{"formula": "IrAl5", "sg": "Pmmm, No. 47", "xc": "HISS", "electronic density of states near the Fermi level (within about 0.2 eV) [states/eV per atom]": 0.298}
{"formula": "TiFe2Co2Au", "sg": "Imm2, No. 44", "case": "+1% biaxial strain in the (001) plane", "xc": "rev-vdW-DF2", "remark": "doubtful", "electronic density of states near the Fermi level (within about 0.2 eV) [states/eV per atom]": 0.802, "electron spin polarization in an energy window around E_F [%]": -43.95, "largest atomic spin magnetic moment [μB]": 2.299}
{"formula": "AgAuSn8", "sg": "C222, No. 21", "case": "+1% biaxial strain in the (100) plane", "xc": "PBEsol", "electronic density of states near the Fermi level (within about 0.2 eV) [states/eV per atom]": 0.458, "direction-averaged in-plane stress σ_ip (positive for tension) [GPa]": 0.867}
{"formula": "MnNi4Ga3", "sg": "R-3m, No. 166", "xc": "PBEsol", "electronic density of states near the Fermi level (within about 0.2 eV) [states/eV per atom]": 0.535, "electron spin polarization in an energy window around E_F [%]": -21.13, "arithmetic mean of the Voigt and Reuss shear moduli [GPa]": 48.56, "isotropic Young's modulus in the Voigt–Reuss–Hill (VRH) scheme [GPa]": 133.4, "second-order elastic constant C11 [GPa]": 285.9, "second-order elastic constant C12 [GPa]": 135.2}
{"formula": "Ba2NiAgN", "sg": "P4/mmm", "xc": "WC", "electronic density of states near the Fermi level (within about 0.2 eV) [states/eV per atom]": 0.494}
{"formula": "Mg2CuSn", "sg": "F-43m", "xc": "PBEsol", "electronic density of states near the Fermi level (within about 0.2 eV) [states/eV per atom]": 0.426}
{"formula": "MnPd2Pb", "sg": "Fm-3m, No. 225", "case": "-1.2% biaxial strain in the (001) plane", "xc": "HSE06", "electronic density of states near the Fermi level (within about 0.2 eV) [states/eV per atom]": 0.336, "electron spin polarization in an energy window around E_F [%]": -3.28, "largest atomic spin magnetic moment [μB]": 4.557, "strain energy [meV per atom]": 1.422, "direction-averaged in-plane stress σ_ip (positive for tension) [GPa]": -1.120}
{"formula": "V3Ni2", "sg": "I4/mmm, No. 139", "case": "+2% uniaxial strain along [001], other dimensions held", "xc": "BLYP", "electronic density of states near the Fermi level (within about 0.2 eV) [states/eV per atom]": 1.027, "strain energy [meV per atom]": 4.662, "axial stress under uniaxial loading (tensile positive) [GPa]": 5.904}
{"formula": "TaWCN", "sg": "Pm, No. 6", "xc": "PBEsol", "electronic density of states near the Fermi level (within about 0.2 eV) [states/eV per atom]": 0.077, "arithmetic mean of the Voigt and Reuss shear moduli [GPa]": 270.3, "isotropic Young's modulus in the Voigt–Reuss–Hill (VRH) scheme [GPa]": 655.3, "ν (Hill average)": 0.212, "aggregate compressional wave velocity V_P [km/s]": 6.919, "speed of sound (shear waves, polycrystal) [km/s]": 4.181}
{"formula": "YHfIr2", "sg": "P4/mmm, No. 123", "xc": "LDA", "electronic density of states near the Fermi level (within about 0.2 eV) [states/eV per atom]": 0.618, "average band velocity magnitude at E_F [10⁵ m/s]": 3.873}
{"formula": "rutile iridium(IV) oxide", "case": "-3.6% biaxial strain in the (110) plane", "xc": "rev-vdW-DF2", "electronic density of states near the Fermi level (within about 0.2 eV) [states/eV per atom]": 0.449}
{"formula": "Fe5Ga", "sg": "C2/m, No. 12", "case": "+2.4% uniaxial strain along [010]", "xc": "MN15-L", "electronic density of states near the Fermi level (within about 0.2 eV) [states/eV per atom]": 0.552, "electron spin polarization in an energy window around E_F [%]": -53.64, "largest atomic spin magnetic moment [μB]": 2.879}
{"formula": "La2ScAg", "sg": "P4mm, No. 99", "xc": "vdW-DF", "electronic density of states near the Fermi level (within about 0.2 eV) [states/eV per atom]": 1.570, "average band velocity magnitude at E_F [10⁵ m/s]": 2.484}
{"formula": "ScZrRh2", "sg": "P4/mmm", "xc": "r2SCAN+rVV10", "electronic density of states near the Fermi level (within about 0.2 eV) [states/eV per atom]": 0.755}
{"formula": "CaLa2Te3", "sg": "P-3m1, No. 164", "xc": "HSE06", "electronic density of states near the Fermi level (within about 0.2 eV) [states/eV per atom]": 0.336, "arithmetic mean of the Voigt and Reuss shear moduli [GPa]": 25.07, "isotropic Young's modulus in the Voigt–Reuss–Hill (VRH) scheme [GPa]": 64.51, "second-order elastic constant C11 [GPa]": 81.30, "second-order elastic constant C12 [GPa]": 28.87, "second-order elastic constant C13 [GPa]": 40.55}
{"formula": "Sn3Si7", "sg": "I-4m2, No. 119", "case": "-1% biaxial strain in the (001) plane", "xc": "r²SCAN", "electronic density of states near the Fermi level (within about 0.2 eV) [states/eV per atom]": 0.114, "strain energy [meV per atom]": 2.040, "direction-averaged in-plane stress σ_ip (positive for tension) [GPa]": -1.382}